First-principles data

crystal  space group  system  theory  remark  configurational energy relative to the ordered Pmc21 structure containing 25% unlike pairs [meV/atom]
Ti$_2$Co$_2$SiGe  Pm  ordered Pm structure with 58% unlike-atom pairs  r²SCAN+rVV10  doubtful: it includes the strain energy of another functional's geometry  -0.301